Within PET-OMat-S (machine-learned potential), AlCo2Ti (space group Imm2) is found to have a volume of 12.5 Å3/atom.
Within OFR2, Zn2Rh3Mo (space group P4/mmm) is found to have a DOS within ~0.2 eV of EF of 0.619 states/eV per atom.
The (100) surface of In5P3As2 (space group C2) (4.7 Å film) was studied in SevenNet-l3i5+D3(BJ) (machine-learned potential), where its specific surface energy equals 0.83 J m⁻².
Within HSE, Si on the Al site (site 2 of 3) in Al4Ag3AuSr2 (space group C222) (on 1 of 12 sublattice sites) is found to have an energy of substitution of 0.35 eV.
Cd on the Ga site (6-fold site) in α-Ga4GeO8 (space group C2/m) (on 1 of 8 sublattice sites) was studied in r²SCAN+rVV10, where its calculated widest band gap in the vicinity of the Fermi level equals 2.150 eV and its calculated highest occupied to lowest unoccupied eigenvalue gap equals 0.026 eV.
Within r²SCAN, Cu5Pt7 (space group C2/m) is found to have a formation energy of -0.12 eV/atom.
Within PET-MAD-S 1.6+D3(BJ) (machine-learned potential), Zn2Si2PAs3 (space group C2) is found to have a B0 of 76 GPa.
Al on the Pd site (next to 4 Co, 5 Ni and 3 Pd) in Ni3Pd3Co2 (space group Cm) (on 1 of 9 sublattice sites) was studied in r²SCAN, where its DOS within ~0.4 eV of EF equals 0.948 states/eV per atom, its spin polarisation near the Fermi level equals -67.24 %, its net spin magnetisation per cell equals 20.3 μB and its maximum local spin moment equals 2.120 μB.
Within mBEEF, neodymium phosphide (NdP) (space group Fm-3m) (remark: doubtful: the cell isn't fully relaxed) is found to have a calculated widest band gap in the vicinity of the Fermi level of 0.375 eV and a calculated highest occupied to lowest unoccupied eigenvalue gap of 0.375 eV.
Within OFR2, Co3Fe5B8 (space group Cm) is found to have a DOS within ~0.4 eV of EF of 0.619 states/eV per atom, a spin polarisation near the Fermi level of -53.51 % and a maximum local spin moment of 1.291 μB.
Within PBEsol+D3(BJ), a neutral Cs-on-Ag antisite in AgLuCs2Cl6 (space group Fm-3m) (40-atom supercell, elemental reference states) (remark: doubtful: it includes the strain energy of another functional's geometry) is found to have a defect formation enthalpy ΔHf of -2.72 eV.
The (001) surface plane of FeYF6 (space group Fm-3m) (12.3 Å thick film) was studied in HSE, where its calculated band gap equals 4.11 eV.
Within r²SCAN, the (10-10) surface of TaNiSi (space group P-62m) (21.2 Å film) is found to have an E_vac − EF of 3.92 eV.
Within r²SCAN, Mn on the Mg site in Cu5Mg (space group P6/mmm) (on 1 of 6 sublattice sites) is found to have a DOS within ~0.4 eV of EF of 0.327 states/eV per atom, a spin polarisation near the Fermi level of -3.61 %, a net spin magnetisation per cell of 4.552 μB and a maximum local spin moment of 4.465 μB.
Within GGA-PBEsol, SnCs2Br4I2 (space group I4/mmm) is found to have a B0 of 11 GPa.
BeMn5Te6 (space group Cm) was studied in MACE-MPA-0 (machine-learned potential) (remark: not the ground state), where its vt (polycrystal) equals 1.825 km s⁻¹ and its Debye temperature from elastic constants equals 193.8 K.